Calculated properties

compound & symmetry & functional & formation energy [eV/atom] \\
\hline
CsZnAs & P6$_3$/mmc & DFT-r2SCAN & -0.57 \\